Calculated properties

Calculations on Co4Ag5Cu3 in P3m1 with PET-OMat-S (machine-learned potential) yield a bulk modulus of 124 GPa.
Calculations on MgYAl4 in Immm with PET-OMAD-S (machine-learned potential) yield a bulk modulus of 62 GPa.
With r²SCAN, we obtain for ScBiS2 in C2/c a bulk modulus of 66 GPa.
Calculations on Ta2Nb4Al7 in R-3m with SevenNet-l3i5 (machine-learned potential) yield a bulk modulus of 158 GPa.